First-principles data

LiCdPO4 [I-4, No. 82] | MACE-MPA-0+D3(BJ) (machine-learned potential) (remark: without LO-TO splitting) | top optical phonon 966 cm⁻¹
In4Co4BiSb3 [P-43m, No. 215], ε = +2% along [110], all other strain components zero | GGA-PBEsol | calculated band gap 0.00 eV
BaSr2Lu4O9 [R3, No. 146] | GGA-PBEsol | bulk modulus 125 GPa
AgMn2InTe4 [I-42m, No. 121] | PBEsol+DMFT | largest lasting moment of a d shell in the paramagnet 4.816 μB | largest instantaneous moment of a d shell 4.836 μB